compound; symmetry; case; functional; remark; result
K2YSbSe4; #10; N-for-Se substitution (next to 1 Sb and 2 Y), sublattice concentration 1/16; LAK; -; calculated electronic gap between occupied and empty levels 0.000 eV
Ag2CdSnSe4; Pm; -; HSE06; -; calculated electronic gap between occupied and empty levels 0.025 eV
α-arsenic telluride; #12; Nb-for-As substitution (3-fold site), sublattice concentration 1/12; rVV10; doubtful: the moment doesn't fit the electron count, so bands are partly filled on this k-mesh; calculated electronic gap between occupied and empty levels 0.000 eV
In5Al2N2P5; Imm2; -; r2SCAN+D4; -; calculated electronic gap between occupied and empty levels 0.185 eV
In3Ga3As2Sb4; #8; Si-for-Ga substitution (site 2 of 3), doped with 16.7% silicon; HSE06; -; calculated electronic gap between occupied and empty levels 0.000 eV
Ga3AlN3P; #160; As-for-N substitution, sublattice concentration 1/12; PBEsol+D3(BJ); -; calculated electronic gap between occupied and empty levels 0.039 eV
YSc2N3; #59; C-for-N substitution (next to 4 Sc and 2 Y), doped with 4.17% carbon; r2SCAN+rVV10; doubtful: the moment doesn't fit the electron count, so bands are partly filled on this k-mesh; calculated electronic gap between occupied and empty levels 0.000 eV
Sn3Ge8Si; #156; As-for-Si substitution, sublattice concentration 1/4; MS1; doubtful: the moment doesn't fit the electron count, so bands are partly filled on this k-mesh; calculated electronic gap between occupied and empty levels 0.000 eV
Ga3Al5P4As4; R3m; neutral As vacancy (next to 1 Al and 3 Ga), 48-atom cell; HSE06; -; calculated electronic gap between occupied and empty levels 0.000 eV
rhombohedral perovskite BiAlO3; -; Cd-for-Bi substitution, sublattice concentration 1/8; HSE06; doubtful: a missing or small moment may come from starting with too little spin, or none; calculated electronic gap between occupied and empty levels 0.000 eV
litharge (lead(II) oxide); -; Cr-for-Pb substitution, sublattice concentration 1/16; LDA; -; calculated electronic gap between occupied and empty levels 0.182 eV
yttrium oxyorthogermanate; #15; As-for-Ge substitution, sublattice concentration 1/4; DD-RSH-CAM; -; "calculated electronic gap between occupied and empty levels 3.850 eV; total spin moment m_s of the cell 1 μB; highest spin magnetic moment among all atomic sites 0.261 μB"